Computed values

- MnTi2F9 in C2/m, #12: r2SCAN+U calculated full band gap of the gapped spin channel 5.74 eV
- Pd2SnTe in P21/c: DFT-r2SCAN density of states at the Fermi energy 0.33 per eV per atom
- Sc5Pd2Ga5 in Immm, #71: DFT-r2SCAN spectral reflectance R(λ) at 450 nm 54 %, spectral reflectance R(λ) at 550 nm 53 %, spectral reflectance R(λ) at 633 nm 53 %, spectral reflectance R(λ) at 650 nm 53 %
- NbNi2Al5 in I4/mmm: DFT-r2SCAN heat of formation -0.56 eV atom⁻¹